When Cr solute at the (11-24)[1-100] symmetrical tilt grain boundary in hcp Ru (solute swapped for a Ru atom 2.6 Å from the plane of the boundary, one per 0.65 nm² of boundary area) is calculated with r2SCAN (remark: this method missed its lab check), the segregation energy relative to a substitutional site in bulk Ru (negative = favorable segregation) is -0.01 eV.